First-principles data

Er-doped rocksalt AlN with 33.3% of the cation sites substituted, stress-free, one quasi-random Al32Er16N48 cell
functional: GGA-PBEsol
remark: the same calculation in r2SCAN+rVV10 missed its lab check
energy difference from the wurtzite phase, E − E_wurtzite: 217.0 meV per formula unit

vacuum-separated HfO2 (110) slab containing 8 cation planes and constructed from the non-centrosymmetric orthorhombic structure (space group Pca2_1), polar axis c, in-plane lattice relaxed, with areas as cut, bare
functional: one-shot HSE06 on r²SCAN+rVV10 orbitals and geometries
remark: not checked against measurements
γ_surf (mean of both faces): 1.6 J/m²
E_rel (reference: bulk monoclinic P21/c): 541.7 meV per cation
bulk energy of the parent phase with respect to monoclinic P21/c bulk: 71.9 meV per cation

amorphous MoO3 with 4.1 OH per nm² (a model of molybdenum's native oxide), reaction O-H* + Hf(OtBu)4 → O-Hf(OtBu)3* + tBuOH (Hf(OtBu)4 = tetrakis(tert-butoxo)hafnium), 1.46 nm² cell, gas at 10 Pa
functional: transition-state theory on rev-vdW-DF2//r²SCAN+rVV10
remark: this method missed its lab check on sticking probabilities; an upper limit; no saddle was found; one patch of a glass that a learned potential made; with estimated vibrations
log10 of the fraction of impinging molecules that react at 250 °C: 0.0

gas-phase dissociation Ni(dmap)2 → Ni(dmap) + dmap, dmap: 1-dimethylamino-2-propoxo
functional: PBE0-D3(BJ)//ωB97X-D3(BJ)
remark: not checked against measurements; the double hybrid and the other functionals disagree
bond dissociation energy (BDE) at 0 K: 4.25 eV

interstitial hydrogen in amorphous indium gallium zinc oxide (In:Ga:Zn = 1:1:2), 162-atom sample no. 6
functional: HISS + transition-state theory with r²SCAN prefactors
remark: a learned potential made the glass; the activation energy is too high, to judge by measurements
common logarithm of the defect's diffusion coefficient in cm² s⁻¹, charge state +1, 100 °C: -18.5
common logarithm of the defect's diffusion coefficient in cm² s⁻¹, charge state +1, 200 °C: -14.8
common logarithm of the defect's diffusion coefficient in cm² s⁻¹, charge state +1, 300 °C: -12.5
common logarithm of the defect's diffusion coefficient in cm² s⁻¹, charge state +1, 400 °C: -10.8

TiN(100) surface carrying 5.6 adsorbed fluorine atoms per nm², with no adsorbates beforehand, reaction 1/2 F2(g) → F(surface), 0.71 nm² cell
functional: rev-vdW-DF2//r²SCAN+rVV10
remark: not checked against measurements
average reaction energy from zero to this coverage: -4.21 eV
mean ΔE_rxn from 2.8 nm⁻² up to this coverage: -4.13 eV

diamond cubic elemental silicon (No. 227), interstitial carbon (C_i), charge +1, spin 1/2, about C2v symmetry, nucleus: Si with 4 Si at 2.34 to 2.36 Å, 5.32 Å from the atom with the most spin, mean of 4 alike
functional: HSE
remark: the isotropic part lacks core polarization
Fermi-contact hyperfine coupling a for silicon-29: -7.86 MHz
²⁹Si anisotropic hyperfine parameter b (with A∥ = a + 2b): -1.41 MHz

GaEt3 adsorbed on AlN(0001), with NH2 on three in four of the top Al atoms and NH3 on the rest, coverage 1.00 per nm², intact
functional: r²SCAN+rVV10
remark: the slab has an unscreened polarization field
min. d(Ga–N), adsorbate Ga to surface N: 2.39 Å
largest adsorption-induced change in Ga-C bond length: 0.033 Å

amorphous In-Ga-O with In:Ga = 3:1, O atom (bonded to 2 In and 1 Ga; 2.78 Å from the defect) at interstitial H (charge +1; as a hydroxyl; nearest metals In at 2.4 Å, Ga at 2.6 Å, In at 2.7 Å, In at 2.9 Å and Ga at 3.2 Å)
functional: HSE06 on r²SCAN geometries
remark: such values missed their lab check; a learned potential made the glass
¹⁷O NMR quadrupolar coupling parameter C_Q: 5.31 MHz

CH3C(O)CC(CH3)O* on Al/Rh-terminated RhAl(110)
functional: RPBE//rev-vdW-DF2
remark: the same calculation in rev-vdW-DF2 missed its lab check
formation energy (gas-phase references: CH4, H2O, H2): 6.39 eV

the reaction acac* + N2H4* → Hacac* + NH2NH* on Mo(110), Hacac: acetylacetone (enol), acac: acetylacetonate
functional: harmonic transition-state theory on optB88-vdW//rev-vdW-DF2
remark: the same calculation in rev-vdW-DF2 missed its lab check on barriers; a lower minimum lies just before the saddle
200 °C forward rate constant per site at unit coverages, log10(k/s⁻¹): 4.4
300 °C forward rate constant per site at unit coverages, log10(k/s⁻¹): 5.8
400 °C forward rate constant per site at unit coverages, log10(k/s⁻¹): 6.8

7-layer MoSe2 with AbA BcB CaC AbA BcB CaC AbA stacking, sites lettered from the bottom, anions in capitals
functional: rev-vdW-DF2
remark: not checked against measurements
⟨φ⟩_2 − ⟨φ⟩_1 (layer averages of the electrostatic potential at the atoms, numbered from the lowest layer): -43.7 mV
⟨φ⟩_3 − ⟨φ⟩_2 (layer averages of the electrostatic potential at the atoms, numbered from the lowest layer): -55.0 mV
⟨φ⟩_4 − ⟨φ⟩_3 (layer averages of the electrostatic potential at the atoms, numbered from the lowest layer): -54.9 mV
⟨φ⟩_5 − ⟨φ⟩_4 (layer averages of the electrostatic potential at the atoms, numbered from the lowest layer): -54.9 mV
⟨φ⟩_6 − ⟨φ⟩_5 (layer averages of the electrostatic potential at the atoms, numbered from the lowest layer): -55.2 mV
⟨φ⟩_7 − ⟨φ⟩_6 (layer averages of the electrostatic potential at the atoms, numbered from the lowest layer): -63.7 mV

NiZr2P2 (No. 194), r2SCAN structure
functional: r²SCAN
ρ₀λ product along a (constant mean free path approximation): 42.0 ×10⁻¹⁶ Ω m²
c-axis ρ₀λ figure of merit in the constant-mean-free-path approximation: 48.4 ×10⁻¹⁶ Ω m²
product of bulk resistivity and electron mean free path ρ0λ (constant λ, conductivity averaged over directions): 43.9 ×10⁻¹⁶ Ω m²

wurtzite AlN doped with 4.17% Lu on the cation sites, stress-free, one quasi-random Al46Lu2N48 cell
functional: r²SCAN+rVV10
mean in-plane Born effective charge of Al (plane normal to c): 2.54 e
average cc component of the Born effective charge tensor of Al: 2.69 e
mean in-plane Born effective charge of Lu (plane normal to c): 2.81 e
average cc component of the Born effective charge tensor of Lu: 3.05 e
mean in-plane Born effective charge of N (plane normal to c): -2.55 e
average cc component of the Born effective charge tensor of N: -2.71 e

adsorbed NH2NH on Ru(0001) with preadsorbed O at 5.9 atoms/nm², 1.02 nm² cell
functional: rev-vdW-DF2
remark: this method missed its lab check on clean surfaces
E_f (vs. NH3(g), H2(g)): 0.12 eV
coverage-induced change in adsorption energy from the clean surface (positive if weaker): 0.08 eV

amorphous In-Ga-Zn-O (In:Ga:Zn = 2:3:1), O atom (bonded to 2 Ga and 1 Zn; 1.90 Å from the defect) at interstitial H (charge +1; as a hydroxyl; nearest metals Ga at 2.4 Å, Ga at 2.5 Å, Ga at 2.8 Å, Ga at 2.8 Å and In at 3.2 Å)
functional: LAK on r²SCAN geometries
remark: such values missed their lab check; a learned potential made the glass
¹⁷O NMR quadrupolar coupling parameter C_Q: -3.57 MHz